Computed values

gas-phase dissociative ionization e⁻ + TiCp(OH)2 → TiCp(OH)⁺ + OH + 2 e⁻ / B2GP-PLYP-D3(BJ)//ωB97X-D3(BJ) (remark: not checked against measurements) / thermochemical threshold energy at 0 K: 10.92 eV
the gas-phase dissociative ionization e⁻ + BEt2 → BEt⁺ (rearranged) + C2H5 + 2 e⁻ / r2SCAN-D4//ωB97X-D3(BJ) (remark: not checked against measurements) / thermochemical threshold energy at 0 K: 11.26 eV